First-principles data

r²SCAN+U run on orthorhombic Fe₂W₃O₁₂, element: O finished: formation energy of a surface O vacancy = 4.05 eV
r2SCAN meta-GGA run on (100)-oriented Hf₂O₃(OH)₂ surface [#14] finished: ionisation energy = 7.18 eV
DFT (PBEsol) run on TmLu3Al8 [R3m] (remark: 4f moments left out) finished: magnetic moment = 0.00 Bohr magnetons per atom
the study of adsorption in HSE06+D4 (starting from r²SCAN's structures) run on AgScHfSe2S2 [P4122], (110) surface, slab: large finished: E_ads of CO (HSE06+D4) = -0.79 eV
r²SCAN, against HSE06's band edges run on RbGaS2 [C2/c], P on S's site finished: defect donor level below the conduction band edge = 3.02 eV, acceptor charge transition level referenced to the VBM = 1.87 eV, trap depth of the deepest defect level, relative to the nearest band edge = 1.87 eV, classical carrier capture barrier ΔE_b = 0.90 eV
r²SCAN+rVV10 run on (0001)-oriented PtTl₆Se₂ surface [#148] finished: E_surf = 0.27 J/m²
r2SCAN meta-GGA run on CoNiBeSi [#216] finished: crystallographic density D_x = 6.61 g cm⁻³, E_hull (compound itself excluded from the hull) = 8 meV/atom, E_coh per atom = 4.96 eV per atom, electronic density of states at the Fermi level N(E_F) = 0.21 per eV per atom
r2SCAN meta-GGA run on WIr₄Tl [#139] finished: magnetic moment = 0.00 Bohr magnetons per atom
r2SCAN meta-GGA run on Mg₃Ir₈Ge₄ [#221] finished: crystallographic density D_x = 14.67 g cm⁻³, E_hull (compound itself excluded from the hull) = 68 meV/atom, E_coh per atom = 5.49 eV per atom, electronic density of states at the Fermi level N(E_F) = 0.15 per eV per atom
r2SCAN meta-GGA run on LiHf₄Zn₂Al₁₇ [#65] finished: V/N = 16.4 A^3/atom
RPBE run on (113)-oriented Pd₃Cu₂₁Ag₂Au₁₀ surface [#12] finished: RPBE ΔE_ads(*O) = 0.85 eV
r²SCAN+rVV10 run on LiWO₃ [#14] finished: G = 73 GPa, E-modulus = 182 GPa